Computed values

At the LC-ωPBE-D3(BJ)/SMD//B3LYP-D4 with no outer waters level, the exchange reaction HF + [BF(OH)$_{3}$]⁻ ⇌ H$_{2}$O + [BF$_{2}$(OH)$_{2}$]⁻ in aq. solution (remark: not checked against measurements, and ωB97M-V/SMD's mean absolute error on binding constants is 8.1 log units) shows a common logarithm of the reaction equilibrium constant at 25 °C of 9.1.
At the HSE06 on r2SCAN geometries level, an In atom (bonded to 4 O and 1 H; to 5 O without the defect; 2.10 Å from the defect) at an O vacancy holding one H (charge +1; as H on metal; the missing O was bonded to 3 In; nearest metals In at 2.1 Å, In at 2.2 Å, In at 2.9 Å, In at 3.5 Å and Zn at 3.6 Å) in amorphous ternary oxide containing indium and zinc in a mole ratio of 1 to 5 (remark: such values missed their lab check, which had only other elements; a learned potential made the glass) shows a C_Q(¹¹⁵In) of -450 MHz.
At the r2SCAN+rVV10 level, one NO molecule in hydrogen-free silicon oxycarbide glass with 9 atomic percent carbon (simulated as Si$_{42}$C$_{10}$O$_{64}$) (one cell, at the bottleneck, ring composition Si7O7, d(center–nearest atom, pristine glass) = 2.29 Å, contact d$_{min}$(O···O) = 2.50 Å) (remark: not checked against measurements; the glass is a bond-switching model; the search can miss sites where the gas takes an electron or reacts; the barrier is only a lower bound for its path) shows an activation energy for permeation, from the gas phase to the top of the easiest path through the glass of 0.42 eV, a diffusion barrier (highest point on the lowest-barrier path through the glass, relative to the lowest-energy site) of 0.80 eV and a zero-point energy correction to the permeation barrier of 0.05 eV.
According to scalar-relativistic CCSD(T), the O–Mo pair (neutral atoms, isolated) (lowest-energy state found, with respect to the isolated atoms) (remark: not checked against measurements) has an interaction potential at an internuclear distance of 0.3 Å of 2660.7 eV, an interaction potential at an internuclear distance of 0.35 Å of 1805.3 eV, an interaction potential at an internuclear distance of 0.4 Å of 1270.7 eV, an interaction potential at an internuclear distance of 0.45 Å of 923.5 eV, an interaction potential at an internuclear distance of 0.5 Å of 686.5 eV and an interaction potential at an internuclear distance of 0.6 Å of 386.4 eV.
According to r2SCAN meta-GGA, As substituting for Si at the coincidence interface of tetragonal MoSi2(110) with Ta-terminated WC-type TaN(0001) (substituting on the most open Si site, one solute atom per 0.71 nm², matched at 4:9 surface cells, rotated by 0.1°, TaN strained by 2.8% and 2.5%) (remark: not checked against measurements; an idealized interface, with no sites tried inside the TaN) has an energy of the segregated solute minus that of the solute on a substitutional site in bulk MoSi$_{2}$ of -0.02 eV.
At the transition-state theory on optB88-vdW//r2SCAN+rVV10 level, the reaction [C6H15O3Si]* + Ru(dmbd)(CO)3 → [C6H15O3Si]Ru(dmbd)(CO)2* + CO (Ru(dmbd)(CO)3 = tricarbonyl(2,3-dimethylbutadiene)ruthenium) at a full inhibitor layer of trimethoxy(propyl)silane (bound by Si(nPr)(OMe)3 → SiC6H15O3* + ½ H2; 1.9 per nm²) on clean Ru(0001) (1.57 nm² supercell, gas pressure 10 Pa) (remark: not checked against measurements; with estimated vibrations) shows a lg(r$_{net}$ / s⁻¹) per site, competing pathways excluded, T = 150 °C of -15.0, a lg(r$_{net}$ / s⁻¹) per site, competing pathways excluded, T = 250 °C of -12.7 and a lg(r$_{net}$ / s⁻¹) per site, competing pathways excluded, T = 350 °C of -11.1.
According to HISS, a Si dangling bond (backed by two O and one Si) with B in place of the Si near the interface of SiO2 on Si(110) (at a depth of 1.4 Å in amorphous SiO$_{2}$ from interface 1) (remark: one site in one model; shallow levels aren't counted) has a charge state of lowest formation energy over the whole Si band gap of 0.00 e.
At the ωB97M-V//ωB97X-D3(BJ) level, gaseous SnH2(C2H4) (name: (ethylene)dihydridotin) shows a Sn 5p contribution to the orbital from which the electron is removed in vertical ionisation of 53 %, a Sn 5s contribution to the orbital from which the electron is removed in vertical ionisation of 23 %, a H 1s contribution to the orbital from which the electron is removed in vertical ionisation of 16 %, a C 2p contribution to the orbital from which the electron is removed in vertical ionisation of 7 % and a hole-orbital RMS radius (vertical ionisation) of 1.9 angstrom.
At the r2SCAN+rVV10//rev-vdW-DF2 level, Al(N(CH3)2)(acac) adsorbed on Al/Sc-terminated Al3Sc(111) (acac: acetylacetonate) (remark: the same calculation in rev-vdW-DF2 missed its lab check) shows a formation energy E$_{f}$ with respect to solid aluminum and gaseous CH$_{4}$, H$_{2}$O, NH$_{3}$ and H$_{2}$ of 4.39 eV.
According to DD-r2SCAN, Re on Zr's site in monoclinic ZrO2 (space group P21/c) (net spin 2 μB at charge -1 and 1 μB at charge -2, in a metastable form at charge -1) (remark: one charge is never the lowest (negative U); the spin is unsure; the host also self-traps holes; such values missed their lab check) has a vertical emission energy for radiative hole capture at charge state -2 of 4.24 eV.
According to r2SCAN+rVV10, an unsupported (011) nanosheet comprising 8 cationic layers of orthorhombic Pca21-Hf$_{0.5}$Zr$_{0.5}$O$_{2}$ (polar axis c, Hf and Zr in alternate planes, at +1.5% biaxial strain, bare, faces named by its polarization as cut) (remark: not checked against measurements; the film left that phase as it relaxed, and what it became depends on the search) has an average bond length of 3-fold coordinated O at the negative polar surface of 2.16 angstrom and an avg. O Bader charge (bound to 3 cations, negative polar face) of -1.32 e.
According to r2SCAN on r2SCAN+rVV10 geometries, a surface Si atom (bonded to 4 Si, and to Si of the adsorbate; 1.7 Å below the adsorbate-free surface's top heavy atom) beside reacted SiCl2 (split into ClSi (on Si) and Cl (on Si)) on bare Si(100), with buckled dimers (p(2×2)) (coverage 0.85 per nm²) (remark: other products may be lower) has a ground-state Bader charge of Si of -0.37 e and a q$_{Bader}$(Si) with the core hole (hole charge included) of -1.41 e.
According to PBE0-D3(BJ), gaseous IrCl4 (remark: a ground state's spin is unsure) has an energy of the doublet relative to the quartet of 28.3 kJ/mol.
According to transition-state theory on ωB97M-V//r2SCAN+rVV10, the reaction [C2H3O2]* + Ru(dmpd)2 → dmpd* + [C2H3O2]Ru(dmpd) (Ru(dmpd)2 = bis(2,4-dimethylpentadienyl)ruthenium) at a full inhibitor layer of acetic acid (bound by AcOH + OH* → C2H3O2* + H2O; 0.7 per nm²) on methylated amorphous SiO2 (a model of SiOCH), with 2.8 Si-CH3 and 1.4 OH per nm² (1.45 nm² cell, gas at 10 Pa) (remark: not checked against measurements; a higher saddle may lie on the way; a spectator ligand has slipped on or left its metal; from a constrained structure, not a true saddle; one patch of a glass that a learned potential made; the slab may have a lower form; with estimated vibrations) has a decadic logarithm of the rate coefficient in s⁻¹ for reaction out of the adsorbed state at 250 °C of -22.8.
According to GGA-PBEsol, the band of the bend of NH bonded to two Si (one mode per cell) at the reacting site after the step N-MoF5* + N2H4 → N-MoF4(NHNH2)* + HF (earlier: MoF6 binds at N-H and loses F as HF; one surface proton had also moved) on NH$_{2}$/NH-terminated β-Si$_{3}$N$_{4}$(0001) (6.0 NH$_{2}$ nm⁻², 6.0 NH nm⁻²) (1.5 nm² per periodic cell) (remark: not checked against measurements; the product may have lower forms) has an absolute IR intensity A per cell (E-field perpendicular to the surface) of 2.0 km/mol.
At the B2GP-PLYP-D3(BJ)//ωB97X-D3(BJ) level, the gas-phase dissociative ionization e⁻ + HfH(vinyl)3 → HfH(vinyl)2⁺ + C2H3 + 2 e⁻ (remark: not checked against measurements) shows a thermochemical reaction threshold ΔE(0 K) of 9.95 eV.
According to B3LYP-D4/C-PCM, the third transition state in the aqueous cleavage of the Ti-O bond of Ti(OH)3-OTi(OH)3 (a cluster model of TiO2) by HF with H3O⁺ (3 further explicit waters, etchant at 1 mol/L, its parts already together, a path on which the metal first binds the new group; at this point: Ti-O breaks) has a distance between the central Ti and the leaving O of 3.271 angstrom and an imaginary frequency (absolute value) of 52 cm-1.
At the ωB97M-V//ωB97X-D3(BJ) level, the gas-phase dissociative ionization e⁻ + SnCp → Sn + Cp⁺ + 2 e⁻ (remark: not checked against measurements; an atom's spin-orbit lowering may be too small) shows a thermochemical reaction threshold ΔE(0 K) of 10.64 eV.
According to r2SCAN+rVV10, the etch step HF(g) → HF (on 1 Ni) (HF splitting its H-F bond, starting over Ni and O) on bare NiO(100) (1.38 nm² cell) (remark: not checked against measurements; no Hubbard U) has a relative energy of the most energetically favourable product found for the same dissociation (separated reactants taken as zero, bonding possibly unlike that in the equation) of -0.73 eV.
According to r2SCAN meta-GGA, substitutional Co on the Ge site in zinc-blende GeSi has a QTAIM charge of the Co atom with the defect in the +1 charge state of -0.55 e, a QTAIM charge of the Co atom with the defect in the 0 charge state of -0.52 e and a QTAIM charge of the Co atom with the defect in the -2 charge state of -0.77 e.
According to transition-state theory on PBE0-D3(BJ), the gas-phase reaction SiMeCl3 + NH3 → SiCl3(NH2) + CH4 (remark: not checked against measurements; the barrier from the reactants' complex may be much higher) has a base-10 logarithm of the per-molecule reaction rate in s⁻¹ at 200 °C and p(co-reactant) = 100 Pa of -18.9, a base-10 logarithm of the per-molecule reaction rate in s⁻¹ at 300 °C and p(co-reactant) = 100 Pa of -15.2 and a base-10 logarithm of the per-molecule reaction rate in s⁻¹ at 400 °C and p(co-reactant) = 100 Pa of -12.5.
According to r2SCAN on HSE06 geometries, interstitial Ga in IGZO (space group No. 10) (Ga and Zn ordered in rows, charge +2, spin 1/2, about Cs symmetry, nucleus: O with 1 Ga at 2.00 Å and 3 In at 2.12 to 2.21 Å, 2.12 Å from the atom with the most spin) (remark: this charge is never the stable one; in a test radical the isotropic part was over 25% off the all-electron value) has a ¹⁷O A$_{iso}$ of -60.1 MHz and an axial component of the ¹⁷O hyperfine tensor, (A∥ − A$_{iso}$)/2 of -9.10 MHz.
At the rev-vdW-DF2 on r2SCAN+rVV10 geometries level, the reaction P=O + NH3 → P(NH2)-OH of one molecule with one P=O bond in phosphorus-doped oxide (PSG) with 1 P per 8 Si (Si$_{32}$P$_{4}$O$_{74}$ cell) (lowest value found among bonds of this type) (remark: the same calculation in r2SCAN+rVV10 missed its lab check on reaction energies; the glass is a bond-switching model) shows an E(product) − E(empty glass) − E(free molecule) of 0.00 eV.
At the HSE06 on r2SCAN+rVV10 geometries level, monoclinic (P21/c) Hf0.5Zr0.5O2 with Y on 12.5% of the cation sites, Ge on 6.25% of the cation sites and compensating vacancies on 3.12% of the O sites (stress-free, one quasi-random Hf13Zr13Y4Ge2O62 cell) (remark: not checked against measurements) shows a ΔE relative to the polar Pca2_1 phase of -32.5 meV per formula unit.
According to r2SCAN+SOC, L21 SnNi$_{2}$Sc (cell and coordinates from the r²SCAN meta-GGA) has an average carrier speed at the Fermi level of 4.17 ×10⁵ m/s.
According to DFT-LDA, Pca2₁ ZrO$_{2}$ with In on 12.5% and Nb on 12.5% of the cation sites (stress-free, single Zr$_{24}$In$_{4}$Nb$_{4}$O$_{64}$ special quasirandom structure, collective polarization reversal through the nonpolar tetragonal intermediate) (remark: the same calculation in r2SCAN+rVV10 missed its lab check; real films switch at far lower fields) has a forward intrinsic coercive field (maximum-slope estimate from the switching path) of 8.5 MV/cm and a homogeneous-switching coercive field from the path's steepest slope, backward of 9.9 MV/cm.
At the transition-state theory on optB88-vdW//r2SCAN+rVV10 level, the reaction Mo(MeCp)(CO)2(NO) → O* + C8H7MoNO2* (Mo(MeCp)(CO)2(NO) = dicarbonyl(methylcyclopentadienyl)(nitrosyl)molybdenum) on clean Co(0001) (0.84 nm² supercell, gas pressure 10 Pa) (remark: r2SCAN+rVV10 missed its lab check on sticking probabilities; other bonds change too; with estimated vibrations) shows a lg(r$_{net}$ / s⁻¹) per site, competing pathways excluded, T = 150 °C of 4.2, a lg(r$_{net}$ / s⁻¹) per site, competing pathways excluded, T = 250 °C of 4.2, a lg(r$_{net}$ / s⁻¹) per site, competing pathways excluded, T = 350 °C of 4.1 and a lg(r$_{net}$ / s⁻¹) per site, competing pathways excluded, T = 450 °C of 4.1.
At the r2SCAN+rVV10 level, one He atom on free-standing monolayer h-BN with a ten-atom hole (two fused rings) whose 8 rim atoms each carry one H (relaxed defect has out-of-plane asymmetry, one face labeled upper, at the transition state for passing through it) shows an ω$_{max}$ of the guest (harmonic, fixed sheet) of 209 cm-1 and an ω$_{harm}$ of the guest (2nd highest mode, fixed sheet) of 113 cm-1.
According to RPBE + Boltzmann transport, C54 TiSi2 (space group Fddd) (with a the shortest axis and c the longest) (remark: the same calculation in r2SCAN missed its lab check) has a phonon-limited electrical resistivity along a at 673 K of 28.2 μΩ·cm, a phonon-limited electrical resistivity along b at 673 K of 31.4 μΩ·cm, a ρ$_{c}$(673 K), phonon-limited of 32.1 μΩ·cm and a phonon-limited electrical resistivity at 673 K, averaged over directions of 30.5 μΩ·cm.
According to ωB97M-V//PBE0-D3(BJ), the gas-phase reaction PH2(iPr) → PH + C3H8 (remark: not checked against measurements) has a ΔrH(298 K) of 202.3 kJ/mol, a reaction free energy at 298 K and 1 bar of 160 kJ/mol, a reaction free energy at 500 K and 1 bar of 132 kJ/mol and a reaction free energy at 700 K and 1 bar of 104 kJ/mol.
According to DFT-LDA, Mg-doped rutile TiO$_{2}$ with 1 Mg replacing Ti and 1 O vacancy per 8 formula units (SnO$_{2}$-clamped (110) epitaxial film, most stable arrangement identified, space group P1, ideal rutile axis convention with a ≤ b) (remark: not checked against measurements; for one orientation of the dopants) has an a of 4.543 angstrom, a unit-cell edge length b of 4.565 angstrom, a c-axis lattice constant of 3.192 angstrom, a unit-cell volume per formula unit (V/Z) of 33.06 Å^3 and a largest deviation of α, β or γ from 90° of 2.8 °.
At the r2SCAN meta-GGA level, substitutional W on the Al site in titanium trialuminide (space group No. 139) (Wyckoff position 2b (Al), D0_22 phase) shows a relaxation volume in a 256-site supercell of -0.4 Å^3, a minimum interatomic distance between the defect atom and Ti of 2.73 angstrom and a Bader charge of the W defect atom of -1.74 e.